Al2ZrSi [#51], (112) face by r2SCAN => surface formation energy 1.16 J m⁻²
Mo4Ti12N15 [#123] by r2SCAN => ρ_calc 6.38 g/cc, energy above the convex hull of competing phases 36 meV atom⁻¹, E_coh 6.43 eV per atom, total density of states (TDOS) at EF 0.40 per eV per atom
SiOSe3 [P31] by HSE06 => calculated lowest direct bandgap 2.88 eV
Ta3GaGe5 [C2], (201) surface by r2SCAN => vacuum work function 4.35 eV
Mo3TiC4 [#160], (01-18) face by r2SCAN => surface formation energy 3.07 J m⁻²
CuLa15O24 [#87] by HSEsol => magnetic moment 0.00 μB/atom
ordered In0.25Al0.75Sb [#31] by r2SCAN => shear modulus 29 GPa, Young's modulus E 74 GPa
ZnCuLuSe3 [#160] by a fit to the RPA's screening (on r²SCAN's bands) => screening wavenumber 1.26 Å⁻¹